First-principles data

Calculations on the loss of one Br atom from adsorbed Ti(NH3)Br2 to the N/Ti-terminated TiN(100) surface, leaving Ti(NH3)Br* and Br* with harmonic transition-state theory on r2SCAN+rVV10//rev-vdW-DF2 (remark: the same calculation in rev-vdW-DF2 missed its lab check on barriers; a lower minimum than the products' lies just after the saddle) yield a log10 of the reverse rate coefficient in s⁻¹ per surface site at 300 °C, for unit coverages of the reacting species of 13.1.

Calculations on a C atom (in CHO2; bonded to H and 2 O) of reacted HCOOH (split into CHO2 (on Ta) and H (on N)) on bare cubic TaN(100), distorted (coverage 0.65 per nm²) with r2SCAN+rVV10 (remark: the thin slab distorts; the surface is metastable, as it has a lower form; other products may be lower) yield a bond distance R(C–H) of 1.10 Å, a bond distance R(C–O) of 1.26 Å and a height above the topmost non-hydrogen atom of the adsorbate-free surface of 2.1 Å.